Ni substituting for Al at the Σ5 (310)[001] symmetric tilt grain boundary in IrAl with the CsCl structure, substituted for Al where the boundary is most open, one solute atom per 0.85 nm² of grain boundary by r2SCAN meta-GGA (remark: not checked against measurements) -> E$_{seg}$ relative to a substitutional site in bulk IrAl (negative if bound) 0.21 eV
Cl occupying Al sites at the coincidence-lattice interface of IrAl(110) against Ta-terminated TaN(0001) (WC structure), substitutional at the most loosely packed Al site, 1.14 nm² per solute, 9:16 supercell matching, rotation 5.9°, in-plane strain in TaN of -0.4% and -4.2% by r2SCAN meta-GGA (remark: not checked against measurements; an idealized interface, with no sites tried inside the TaN) -> E$_{seg}$ relative to a substitutional site in bulk IrAl (negative if bound) -1.88 eV